First-principles data

KNiTiS3 (space group P2_1/m, No. 11), (001) surface by r²SCAN -> surface energy σ 0.32 J/m^2
Mn3AuN (space group Pm-3m, No. 221), (100) surface by r²SCAN -> surface energy σ 1.51 J/m^2